Computed values

1. Ni₂SiTe₂ (#194): r2SCAN+rVV10 calculated density 6.68 g/cm3, E_hull (compound itself excluded from the hull) 70 meV atom⁻¹, cohesive energy of the solid 4.20 eV/atom, density of states at the Fermi level 0.39 per eV per atom
2. Y₁₁Ta₅O₂₈ (#12): r²SCAN calculated density 6.81 g/cm3, E_hull (compound itself excluded from the hull) 28 meV atom⁻¹, cohesive energy of the solid 7.37 eV/atom
3. Pd₁₅InB₈ (#8): r²SCAN calculated density 9.58 g/cm3, E_hull (compound itself excluded from the hull) 88 meV atom⁻¹, cohesive energy of the solid 4.95 eV/atom, density of states at the Fermi level 0.21 per eV per atom
4. Cr₅N₆ (#193): r2SCAN+U calculated density 5.76 g/cm3, E_hull (compound itself excluded from the hull) 344 meV atom⁻¹, density of states at the Fermi level 0.08 per eV per atom
5. Ga₄As₃N (#215): r²SCAN calculated density 5.54 g/cm3, E_hull (compound itself excluded from the hull) 221 meV atom⁻¹, cohesive energy of the solid 3.38 eV/atom, density of states at the Fermi level 0.05 per eV per atom
6. MgZrBi (P4/nmm): r²SCAN calculated density 7.35 g/cm3, E_hull (compound itself excluded from the hull) -97 meV atom⁻¹, cohesive energy of the solid 3.67 eV/atom, density of states at the Fermi level 0.24 per eV per atom
7. Zr₂CuSb₃ (#11): r2SCAN+rVV10 calculated density 7.59 g/cm3, E_hull (compound itself excluded from the hull) 76 meV atom⁻¹, cohesive energy of the solid 4.62 eV/atom, density of states at the Fermi level 0.36 per eV per atom
8. LuNi₂Ge₂ (#139): r2SCAN+rVV10 calculated density 9.54 g/cm3, E_hull (compound itself excluded from the hull) -25 meV atom⁻¹, cohesive energy of the solid 5.18 eV/atom, density of states at the Fermi level 0.59 per eV per atom
9. BiInO4 (Cmmm): r²SCAN calculated density 8.01 g/cm3, E_hull (compound itself excluded from the hull) 30 meV atom⁻¹, cohesive energy of the solid 3.95 eV/atom, density of states at the Fermi level 0.02 per eV per atom
10. RbSmGeSe₄ (#19): HSE06+D3 calculated density 5.21 g/cm3, E_hull (compound itself excluded from the hull) -17 meV atom⁻¹; vs measured: density 4.95 g/cm³ (orthorhombic, calculated from X-ray cell)
11. La₄Mg₃Ni₂ (#10): r2SCAN+rVV10 calculated density 5.16 g/cm3, E_hull (compound itself excluded from the hull) 4 meV atom⁻¹, cohesive energy of the solid 3.76 eV/atom, density of states at the Fermi level 0.94 per eV per atom
12. YB (#166): r2SCAN+rVV10 calculated density 4.85 g/cm3, E_hull (compound itself excluded from the hull) 60 meV atom⁻¹, cohesive energy of the solid 5.75 eV/atom
13. Pb₃SnTe₄ (#123): r2SCAN+rVV10 calculated density 7.73 g/cm3, E_hull (compound itself excluded from the hull) 5 meV atom⁻¹, cohesive energy of the solid 3.28 eV/atom
14. Sc₂BiSe (#194): r2SCAN+rVV10 calculated density 6.74 g/cm3, E_hull (compound itself excluded from the hull) 24 meV atom⁻¹, cohesive energy of the solid 4.76 eV/atom, density of states at the Fermi level 0.63 per eV per atom
15. Fe3Co4Al (P4/mmm): r²SCAN calculated density 7.81 g/cm3, E_hull (compound itself excluded from the hull) -2 meV atom⁻¹, cohesive energy of the solid 4.87 eV/atom, density of states at the Fermi level 0.18 per eV per atom
16. Bi₂In₂Te₅ (#164): rev-vdW-DF2 calculated density 7.22 g/cm3, E_hull (compound itself excluded from the hull) 4 meV atom⁻¹, density of states at the Fermi level 0.30 per eV per atom